Simulation summary

Calculations on K4HfZrF12 (C2) with PBEsol yield an atomic volume of 14.2 Å³/atom. With PBE, we obtain for the (11-20) surface of δ-WN (P-6m2) (4.3 Å film) a density of states within about 0.2 eV of the Fermi energy of 0.674 states/eV per atom. Calculations on ordered NiGe₀.₅Si₀.₅ (Pmc2₁) with r2SCAN yield a density of states within about 0.2 eV of the Fermi energy of 0.263 states/eV per atom. Calculations on the (11-20) facet of Al₂GaInP₄ (P3m1) (9.8 Å thin film) with SCAN (remark: doubtful: it includes the strain energy of another functional's geometry) yield a surface formation energy of 0.79 J/m2. With PBE, we obtain for neutral Se on the S site (Se_S) in a sheet of ordered GaSe₀.₅S₀.₅ (48-site supercell) a thickness excluding van der Waals radii of 3.429 Å, an average outward displacement of the defect's nearest neighbors of -0.004 Å and a largest displacement magnitude among host-lattice atoms of 0.068 Å. Calculations on the (001) surface of CaMgO4 (P21/c) (7.7 Å film) with LDA yield a conduction band minimum below the vacuum level of 1.94 eV. With PBEsol, we obtain for Ga₃AsN₂ (Cmc2₁) an E_form of -0.34 eV atom⁻¹. Calculations on a neutral Na monovacancy (V_Na) (10-fold site) in MnNa₄N₂S (P4/mmm) (32-atom cell, chemical potentials of the pure elements) with PET-OMat-S (machine-learned potential) yield an E_f of 0.12 eV.